First-principles data

Compound; Symmetry; System; Theory; Remark; Result
DyScTe₂; R-3m; -; SevenNet-0 (machine-learned potential); -; volume per atom 27.3 Å³ per atom
AlBN₂; P-6m2; -; DFT (LDA); -; volume per atom 11.9 Å³ per atom
YZnPb; Imma; -; revPBE; -; density of states N(E) averaged over approximately E_F ± 0.2 eV 0.719 states/eV per atom
HfPtSi₂; Pmc2₁; -1.2% equibiaxial strain in (010); DFT (r2SCAN); -; "density of states N(E) averaged over approximately E_F ± 0.2 eV 0.449 states/eV per atom; elastic strain energy 2.734 meV/atom; half-trace of the in-plane stress tensor (compression negative) -2.043 GPa"
Li₆MgO₄; P6₃mc; -; MACE-MPA-0 (machine-learned potential); -; K_0 81 GPa
CaZn₃O₄; P3m1; -; LAK; -; directionally averaged hole effective mass (harmonic mean) 1.200 m_e
Pd₃Nb₂S₈; Pbam; under biaxial strain of -2.25% in the (001) plane, other dimensions fixed; r2SCANh; -; calculated smallest direct gap 1.451 eV
MoSeTe; -; sheet; DFT (PBEsol); doubtful; EA 3.44 eV
BaSrHf2O6; P4/mmm; -; rSCAN; doubtful; directionally averaged hole effective mass (harmonic mean) 1.250 m_e
Ni₃Cd₃Te₄; Pm; -1.6% equibiaxial strain in (010); DFT (PBE); -; density of states N(E) averaged over approximately E_F ± 0.2 eV 0.497 states/eV per atom
In6SbAs2P3; P31m; -2% biaxial strain in the (0001) plane; GFN1-xTB (tight binding); -; "elastic strain energy 7.033 meV/atom; half-trace of the in-plane stress tensor (compression negative) -2.027 GPa"
Ru₃Rh; Pm-3m; +2% equibiaxial strain in (110); PET-MAD-S 1.6 (machine-learned potential); -; volume per atom 14.0 Å³ per atom
Ba₂RuMnO₆; C2/m; -; DFT (r2SCAN); -; net spin moment 0.10 μB/atom
ordered KCuSe₀.₅Te₀.₅; P4mm; -; DFT (PBEsol); -; calculated energy gap 0.42 eV
Sr₂HfSnO₆; P4/mmm; at 4 GPa; DFT (PBE); doubtful; directionally averaged hole effective mass (harmonic mean) 1.259 m_e
NiCdSb₃; I4mm; -; DFT (PBEsol); doubtful; density of states N(E) averaged over approximately E_F ± 0.2 eV 0.604 states/eV per atom